amorphous phase of InGaZnO4 (3 K/ps quench), In atom (with a share of the trapped electrons; neighbours O at 2.13, 2.15, 2.18 and 2.53 Å; nearest metal In at 2.82 Å; 3.31 Å from the defect) at interstitial H (charge -1; as a hydroxyl; nearest metals In at 2.3 Å, Ga at 2.5 Å, In at 2.5 Å, Ga at 2.8 Å and Zn at 3.0 Å) by r2SCAN (remark: not checked against measurements; a learned potential made the glass; metals trap two of the electrons, and in HSE06 such forms are almost never as stable as charge +1; without the cell's charged background, about 0.2 eV higher per unit of positive charge; with the core hole its sign may differ) -> initial-state In 1s binding-energy shift (relative to its element's mean in the defect-free film) 0.03 eV, initial-state In 1s binding-energy shift (relative to the same atom without the defect) 0.27 eV
Σ9 (114)[1-10] symmetric tilt grain boundary in diamond-cubic Ge by r2SCAN (remark: not checked against measurements; a lower structure may exist; may depend on the cell's size; the boundary is a wide layer) -> work of separation to the crystal's plain, relaxed faces 2.28 J/m²
reaction Ti(NH2)CpCl2* → TiCpCl2* + NH2* on N/Ti-terminated TiN(100) by harmonic transition-state theory on rev-vdW-DF2 (remark: this method missed its lab check on barriers) -> log10 of the forward rate constant in s⁻¹ (200 °C) 4.9, log10 of the forward rate constant in s⁻¹ (300 °C) 6.3, log10 of the forward rate constant in s⁻¹ (400 °C) 7.3, log10 of the backward rate constant in s⁻¹ (300 °C, per site at unit coverages) 8.1
adsorbate-free Si(100) with tilted dimers in a p(2×2) arrangement, band of the C-H stretch of CH2 bonded to C and N (the higher in wavenumber of 2 such; 2 modes per cell) at the reacting site after the step Hf(NEtMe)4 → Hf(NEtMe)3* + NEtMe*, A_cell = 1.2 nm² by rev-vdW-DF2 (remark: not checked against measurements; the product may have lower forms) -> infrared intensity (per cell, field normal to the surface) 2.3 km/mol
bare Mo(110) slab, Mo(CO)6 adsorbed on a full inhibitor layer of hexanethiol (bound by HexSH → C6H13* + S* + ½ H2; 2.6 per nm²), slab cell with a surface area of 1.54 nm² by optB88-vdW//r2SCAN+rVV10 (remark: not checked against measurements) -> molecular adsorption energy (negative if bound) -0.83 eV
unimolecular decomposition of CHI3(g) to CHI2(g) and I(g) by CCSD(T)//ωB97X-D3(BJ) (remark: not checked against measurements) -> bond dissociation energy at 0 K 1.86 eV
HfO2 on In-terminated InP(001), model's 10 O atoms bonded to two In and one Hf in the amorphous HfO2 in a stack by PBEsol on HSE06 geometries (remark: atoms' shifts narrowly missed their lab check; one small model of the interface) -> mean initial-state O 1s binding-energy shift (relative to the mean line inside the amorphous HfO2) 0.34 eV, lowest initial-state O 1s binding-energy shift (relative to the mean line inside the amorphous HfO2) -0.04 eV, highest initial-state O 1s binding-energy shift (relative to the mean line inside the amorphous HfO2) 0.78 eV
Sb occupying Si sites at the coincidence-lattice interface of tetragonal WSi2(110) against Ti-terminated TiN(111), most open Si site, solute density 1/0.71 nm⁻², coincidence cell 4:9, twist 0.2°, ε(TiN) = 1.2%, 0.4% by r2SCAN (remark: not checked against measurements; an idealized interface, with no sites tried inside the TiN) -> segregation energy from a substitutional site in bulk WSi2 (negative if bound) -0.78 eV
calcium- and hafnium-codoped wurtzite AlN, with 16.7% and 16.7% of cation sites occupied, respectively, (0001) film, equibiaxial strain 0%, one SQS realization, cell contents Al32Ca8Hf8N48 by r2SCAN (remark: the same calculation in r2SCAN+rVV10 missed its lab check) -> optical permittivity perpendicular to c 4.92, optical permittivity along c 5.09
bare amorphous HfO2, etch step *HfF + HF(g) → *HfF-F + H (on 1 O) (HF splitting its H-F bond; once the site has reacted with 1 HF), 1.19 nm² cell by rev-vdW-DF2//r2SCAN+rVV10 (remark: not checked against measurements; one patch of a glass that a learned potential made) -> adsorption energy before reaction (negative if bound) -0.49 eV, reaction energy (from the separated reactants to the product) -0.30 eV
perovskite BaTiO3 with 5 Hf for Ti in 8 formula units, one quasi-random cell, stress-free, space group Pm, pseudocubic axes a ≤ b ≤ c by LDA (remark: the same calculation in r2SCAN+rVV10 missed its lab check; the cell is polar, so this may be a frozen ferroelectric's response) -> soft-mode frequency along a 101 cm-1, soft-mode frequency along b 148 cm-1, soft-mode frequency along c 148 cm-1, soft-mode share of the ionic permittivity along a 0.16, soft-mode share of the ionic permittivity along b 0.20, soft-mode share of the ionic permittivity along c 0.23
added Li atom in a-MgAl2O4, q = +1, average of the lowest-energy sites of the cells by r2SCAN (remark: this method missed its lab check; a learned potential made the glass) -> distance from Li to its nearest atom 1.94 Å
hydroxylated α-cristobalite SiO2(101) with 4.9 single silanols per nm², reaction O-H* + O-BCl2* → (O)2BCl* + HCl (later ligand exchange; following O-H* + BCl3 → O-BCl2* + HCl; the grafted B is bonded to one O of the surface), lateral cell area of 1.63 nm² by r2SCAN+rVV10 -> Bader charge of the reacting B atom at the transition state 2.28 e, Bader charge of the reacting Cl atom at the transition state -0.68 e
C15 HfW2 (Fd-3m), r2SCAN structure by r2SCAN + SOC + Boltzmann transport with a constant relaxation time (remark: the same calculation in r2SCAN missed its lab check on Hall coefficients for a constant mean free path; the mean Hall coefficient's sign depends on the scattering that is assumed) -> ordinary weak-field Hall coefficient at 295 K (negative if electron-like) 1.34 ×10⁻¹⁰ m³/C
Si0.5Ge0.5(100)-(2×1), with one F on each dimer atom, etch step (*Ge)2(*GeF)SiF + HF(g) → (*Ge)(*GeF)SiF2 + *GeH (HF breaking the Si-Ge back bond), at the Si that starts bonded to F at 1.59, Ge at 2.38, Ge at 2.38 and Ge at 2.46 Å, whose 2.38 Å bond breaks, 1.22 nm² cell by RPBE//r2SCAN+rVV10 (remark: r2SCAN+rVV10 missed its lab check on barriers; one random arrangement of the alloy) -> activation barrier (from the adsorbed state) 1.51 eV, transition-state energy (relative to the separated reactants) 1.39 eV, reverse barrier 1.68 eV
gallium nitride, bismuth on the gallium site (Bi_Ga), charge state 0, orientational average by r2SCAN + T-matrix and Boltzmann transport (remark: this method missed its lab check; rough, as it's largely extrapolated to long waves) -> lattice thermal conductivity at 300 K (1e21 defects/cm³) 22.5 W/(m K)
one Ti atom on free-standing monolayer 1T-PtSe2 with two Se vacancies, one in each face and as close as they can be, at the transition state for passing through by r2SCAN+rVV10 -> deformation energy of the sheet 1.48 eV
copper germanide (Pmmn, No. 59), slip on (010) with slip vector [001], cut between planes with d = 2.08 Å, axes chosen so that a > c > b by r2SCAN -> slip vector length 4.530 Å
Pca2₁ ZrO2, (001)-oriented film under -1% epitaxial (biaxial) strain, coherent switching by the shift-across (SA) path through Pbcm by LDA (remark: the same calculation in r2SCAN+rVV10 missed its lab check; real films switch at far lower fields) -> intrinsic coercive field from the path's steepest slope (forward) 15.0 MV/cm, intrinsic coercive field from the path's steepest slope (backward) 15.0 MV/cm
polar orthorhombic (Pca21) HfO2 with 50% Zr on the cation sites, the dopants filling adjacent cation planes in turn, normal to the b axis, fully relaxed Hf16Zr16O64 supercell by HSE06 -> lattice constant a 5.256 Å, lattice constant b 5.046 Å, lattice constant c 5.072 Å
layered hexagonal Ga0.75Sc0.25N doped with 4.17 cat% La, held flat, fully relaxed Ga34Sc12La2N48 supercell, one special quasi-random structure by r2SCAN+rVV10 -> volume per cation site 23.91 Å³, c/a ratio 1.344
isolated slab of 6 cation layers cut parallel to the (-201) plane of β-Ga2O3 (space group C2/m), planes indexed in a 12.2 × 3.0 × 5.8 Å lattice, (2×1) surface mesh, loading of 2 HCl/45 Å² on each face by r2SCAN+rVV10 (remark: not checked against measurements) -> surface stress along the cell's 6.08 Å edge (positive if tensile) -0.88 N/m, surface stress perpendicular to the cell's 6.08 Å edge (positive if tensile) 0.57 N/m, magnitude of the shear surface stress along the cell's 6.08 Å edge 0.00 N/m
non-polar orthorhombic (Pbcn) HfO2 with Al on 6.25% of the cation sites and compensating vacancies on 1.56% of the O sites, with the dopants filling adjacent cation planes in turn, normal to the polar phase's b axis, stress-free, Hf30Al2O63 cell by HSE06 on r2SCAN+rVV10 geometries (remark: not checked against measurements) -> energy relative to the polar Pca21 phase -9.4 meV per formula unit
OH⁻-mediated W–O bond scission in the WO3 model cluster WO2(OH)-OWO2OH in water, explicit solvation by 2 extra waters, 1 molar etchant, hydrolytic mechanism by r2SCAN-D4/SMD//B3LYP-D4 (remark: this method missed its lab check; the change with temperature is unreliable; the metal has fewer neighbors than in many solids, so may react far more easily than its film; the metal may hold too few waters; ωB97M-V's barriers on metals are below measured ones; forms with a further bridge, which can be much lower, were left out) -> log10 of the Eyring rate per bond in s⁻¹ (80 °C, 1 mol/L of etchant) 10.1